Within r2SCAN, ordered Ba0.5Sr0.5Te (R-3m) (+3% strain along [11-20], no Poisson relaxation) is found to have a ⟨dNN⟩ of 3.413 Å, a shortest bond length from Ba to its first coordination sphere of 3.505 Å and a maximum first-shell Ba–neighbour separation r_max of 3.550 Å.
Within MACE-MPA-0 (machine-learned potential), ordered YCo2Al0.5Ga1.5 (Amm2) (with the lattice vectors of Y2Rh4AlGa3) is found to have a lowest optical phonon frequency at Γ (imaginary shown as negative) of 66.35 cm-1.
Within LDA, Cu2NiPt (P4/mmm) (remark: doubtful: the average over energy may be far from the value at the Fermi level itself, and can even change the other way) is found to have a density of states N(E) averaged over approximately EF ± 0.2 eV of 1.178 states/eV per atom.
Within PET-OMAD-S (machine-learned potential), ordered KTlSe1.5S0.5 (Fmm2) is found to have a B0 of 22 GPa.
Within PBEsol+DMFT, delta1-molybdenum mononitride (shear strain of +3.6% between the [11-20] and [0001] directions) is found to have a largest paramagnetic-state d-shell local moment at long times of 0.070 μB, a max. d-shell μ_inst of 1.698 μB and a quasiparticle mass enhancement of 1.113.
Within PBEsol, InGeSb (Cm) is found to have a crystallographic density Dx of 7.216 g/cm³, a ⟨dNN⟩ of 2.986 Å, an a-axis length of 5.073 Å, a b of 5.055 Å, a lattice constant c of 6.054 Å and a lattice angle β of the conventional cell of 113.6 deg.
BrCs2I3Pb (Immm) (ε_biax = +0.8% in the (001) plane) was studied in r2SCAN, where its average electronic part of the relative permittivity equals 3.689 and its isotropically averaged refractive index n(λ → ∞) equals 1.921.
Within TPSSh, Al3AsPSb (Cm) (shear strain of +2.25% between the [010] and [001] directions) is found to have a calculated band gap of 1.22 eV.